DFT results

1. germanium diselenide (R3̄m), lattice parameters set to PtSe₂ values: LDA electronic DOS in a window of about ±0.2 eV centered on the Fermi energy 0.520 states/eV per atom, average Fermi velocity 4.683 10⁵ m/s
2. Cu₂LiP₂ (I4/mmm): PBEsol electronic DOS in a window of about ±0.2 eV centered on the Fermi energy 0.189 states/eV per atom, VRH shear modulus G 40.19 GPa, Hill-averaged Young's modulus 106.7 GPa, C11 169.5 GPa, C12 42.42 GPa, C13 74.39 GPa
3. Ni₂SrAs₂ (I4/mmm), (100) in-plane biaxial strain of +3%, no out-of-plane cell relaxation: HSE06 lowest zone-centre optic mode frequency (negative when imaginary) -48.44 1/cm
4. Ag2Sb (Fm-3m), on the lattice of Rh2Sb: OFR2 electronic DOS in a window of about ±0.2 eV centered on the Fermi energy 0.297 states/eV per atom, average Fermi velocity 11.34 10⁵ m/s